According to ωB97M-V//PBE0-D3(BJ), the gas-phase reaction Cr(hfac)3 + H2O → Cr(OH)(hfac)2 + Hhfac (hfac: hexafluoroacetylacetonato) (remark: not checked against measurements; the saddle lies below the separated products; the barrier from the reactants' complex may be much higher) has a single-step enthalpy barrier at 298 K from separated reactants of 95.2 kJ/mol, a one-step Gibbs activation energy at 298 K and 1 bar with respect to the free reactants of 136 kJ/mol, a one-step Gibbs activation energy at 500 K and 1 bar with respect to the free reactants of 165 kJ/mol and a one-step Gibbs activation energy at 700 K and 1 bar with respect to the free reactants of 194 kJ/mol.